DFT results

1. Co₂PdPtNi₂ (P3m1), uniaxial [0001] strain of -1.6%: PBEsol average strain perpendicular to the loading direction 0.404 %
2. TiSSe (P3̄m1), uniaxial [11̄00] strain of -1%: PBE+D3(BJ) average strain perpendicular to the loading direction 0.199 %
3. NiPt (R3̄m), uniaxial [0001] strain of +2.4%: PBEsol average strain perpendicular to the loading direction -0.551 %
4. WMoS₄ (R3m), uniaxial [112̄0] strain of +1%: PBE+D3(BJ) average strain perpendicular to the loading direction -0.212 %